Calculated properties

formula & space group & theory & remark & result \\
\hline
Ga2Al2PSb3 & Pmm2 & GGA-PBEsol & - & shear modulus (Hill average) 33.21 GPa; Young's modulus (Hill average) 83.79 GPa; Poisson's ratio (Hill average) 0.261; Vickers hardness (empirical estimate) 5.015 GPa; longitudinal speed of sound in a polycrystal 4.716 km/s; transverse speed of sound in a polycrystal 2.680 km/s \\
Pd7Mn & No. 225 & GGA-PBEsol & not the ground state & shear modulus (Hill average) 62.01 GPa; Young's modulus (Hill average) 167.9 GPa; elastic constant C11 239.0 GPa; elastic constant C12 168.7 GPa; elastic constant C44 90.61 GPa; Poisson's ratio (Hill average) 0.354 \\
AlKSiO4 & No. 82 & PET-MAD-S 1.6 (machine-learned potential) & - & shear modulus (Hill average) 14.02 GPa; Young's modulus (Hill average) 39.08 GPa; elastic constant C11 129.2 GPa; elastic constant C12 15.19 GPa; elastic constant C13 42.56 GPa; elastic constant C33 93.21 GPa \\
ordered In0.25Ga0.75P0.5Sb0.5 & No. 6 & HSEsol & - & shear modulus (Hill average) 37.94 GPa; Young's modulus (Hill average) 95.67 GPa; Poisson's ratio (Hill average) 0.261; Vickers hardness (empirical estimate) 5.729 GPa; longitudinal speed of sound in a polycrystal 4.731 km/s; transverse speed of sound in a polycrystal 2.691 km/s \\
Zn4P2IBr & I-4 & PET-OMAD-S (machine-learned potential) & - & shear modulus (Hill average) 17.82 GPa; Young's modulus (Hill average) 47.05 GPa; elastic constant C11 56.66 GPa; elastic constant C12 34.55 GPa; elastic constant C13 36.22 GPa; elastic constant C33 67.98 GPa \\
ordered HfTe0.5Se0.5 & No. 7 & PET-OMat-S (machine-learned potential) & - & shear modulus (Hill average) 61.55 GPa; Young's modulus (Hill average) 157.3 GPa; highest zone-centre vibration of the computed cell 217.1 cm⁻¹; energy of mixing from HfSe and HfTe in the I41md structure 54.96 meV/atom; Poisson's ratio (Hill average) 0.278; longitudinal speed of sound in a polycrystal 4.305 km/s \\
Sn2AuBaGe & No. 107 & SevenNet-l3i5 (machine-learned potential) & - & shear modulus (Hill average) 8.39 GPa; Young's modulus (Hill average) 23.85 GPa; elastic constant C11 57.06 GPa; elastic constant C12 43.13 GPa; elastic constant C13 46.05 GPa; elastic constant C33 67.71 GPa \\
Zn2Ag2MgSr & No. 164 & PET-OMat-S (machine-learned potential) & - & shear modulus (Hill average) 19.68 GPa; Young's modulus (Hill average) 51.48 GPa; elastic constant C11 90.09 GPa; elastic constant C12 42.89 GPa; elastic constant C13 25.57 GPa; elastic constant C33 54.17 GPa \\
AlCu2Pd & No. 123 & PET-OMAD-S (machine-learned potential) & - & shear modulus (Hill average) 59.14 GPa; Young's modulus (Hill average) 157.2 GPa; elastic constant C11 197.5 GPa; elastic constant C12 137.2 GPa; elastic constant C13 126.8 GPa; elastic constant C33 199.4 GPa \\
YHfB4 & Immm & SevenNet-0 (machine-learned potential) & - & shear modulus (Hill average) 115.3 GPa; Young's modulus (Hill average) 289.9 GPa; Poisson's ratio (Hill average) 0.257; longitudinal speed of sound in a polycrystal 6.682 km/s; transverse speed of sound in a polycrystal 3.821 km/s; elastic Debye temperature 570.3 K \\
half-Heusler PdTiGe & - & SevenNet-0+D3(BJ) (machine-learned potential) & - & shear modulus (Hill average) 10.24 GPa; Young's modulus (Hill average) 29.99 GPa; elastic constant C11 147.4 GPa; elastic constant C12 137.8 GPa; elastic constant C44 16.89 GPa; Poisson's ratio (Hill average) 0.465 \\
BaCuZnGa & R3m & SevenNet-0 (machine-learned potential) & - & shear modulus (Hill average) 15.45 GPa; Young's modulus (Hill average) 41.62 GPa; elastic constant C11 82.05 GPa; elastic constant C12 46.84 GPa; elastic constant C13 26.69 GPa; elastic constant C33 58.01 GPa \\